{"compound": "tetragonal Ba2ZnN2 (001)/chalcopyrite-type CuPN2 (101) interface", "method": "r²SCAN+rVV10", "W_sep [J/m^2]": 1.85, "smallest cross-interface atomic separation [Å]": 1.83, "interfacial dipole [eV]": -3.12}
{"compound": "Pb3Tc on an a-HfO2 substrate", "method": "r²SCAN with HSE06 band edges", "remark": "a learned potential made the glass; doubtful", "hole injection barrier [eV]": 3.78}